First-principles data

Mn₆InGa₃Al₂ (space group Cm, monoclinic); LDA (remark: doubtful: it includes the strain energy of another functional's geometry); heat of formation: 0.0 eV atom⁻¹
CuAuLi₈ (space group I4₁/a, tetragonal), +1% biaxial strain in the (001) plane; r2SCAN; mean atomic volume: 16 A^3/atom
Co₃Ni₅Sn₄ (space group P3m1, trigonal); BEEF-vdW; calculated band gap Eg: 0.0 eV
BaSb₅O₈ (space group P4/m, tetragonal); HSE06; calculated band gap Eg: 0.0 eV